Calculated properties

An O atom (bonded to 3 In; 3.80 Å from the defect) at an O vacancy holding two H (charge +2; as one H on metal and a hydroxyl; the missing O was bonded to 1 In, 1 Ga and 1 Zn; nearest metals Zn at 1.9 Å, In at 2.1 Å, Ga at 2.7 Å, Zn at 3.4 Å and Zn at 3.4 Å) in amorphous InGaZnO4 with a low mass density of 5.53 g cm⁻³ was studied in HSE06 on r2SCAN geometries (remark: such values missed their lab check; a learned potential made the glass), where its ¹⁷O QCC (C_Q) equals 4.75 MHz.